First-principles data

r²SCAN+rVV10 gives an adsorbed Zn monomer on fully F-capped Si(111) (one F per topmost Si) (remark: an idealized termination) a nearest-neighbor F distance at the lowest-energy site of 3.35 Å, a had at the global-minimum site (zero at the clean surface's outermost atom) of 2.48 Å, a Bader charge in the ground-state adsorption site of 0.06 e and an unsigned Hirshfeld spin moment of the adatom in its ground-state adsorption site of 0.00 μB.